Calculated properties

Q: What does r²SCAN give for YZr4N4 [I4/m]?
A: The volume-normalised absorption cross-section of a small spherical particle in water over 400–700 nm is 27 μm²/μm³ and the volume-normalised absorption cross-section of a small spherical particle in water over 700–1350 nm is 5.5 μm²/μm³.

Q: What does r²SCAN give for YFe3Ga2 [P6/mmm]?
A: The unscreened Drude ħω_p is 3.95 eV, the smallest eigenvalue of the unscreened plasma frequency tensor is 2.80 eV, the ħω of the lowest plasmon is 15.88 eV, the negative of the ratio of the real to the imaginary part of the permittivity at 633 nm is 0.16, the solar absorptivity of the opaque material is 42 % and the daylight transmittance of a 10 nm film is 28 %.

Task: estimate the r²SCAN result for Zr3Cu3C [Fd-3m].
Answer: ħω_p 2.25 eV, RMS Fermi velocity 2.14 ×10⁵ m/s and ρ0 × λ 22.9 ×10⁻¹⁶ Ω m²

Q: What does r2SCAN+rVV10 give for C10H15As5Cu2FeI2 [P-1]?
A: The atomic volume is 14 Å³/atom.